KZrPO5 (C2/c) was studied in DFT (PBEsol), where its theoretical direct gap E_g,dir equals 3.878 eV.

orthorhombic RbLiNa2SeS (Imm2) was studied in DD-r2SCANH, where its theoretical direct gap E_g,dir equals 3.901 eV.

chalcopyrite AgGaS2 (I-42d) was studied in r2SCAN0+SOC, where its theoretical direct gap E_g,dir equals 3.227 eV. Experiment gives it a band gap of 2.75 eV (298 K).

rhombohedral Pb2STe (R-3m) (at 2 GPa) was studied in rVV10, where its theoretical direct gap E_g,dir equals 0.527 eV.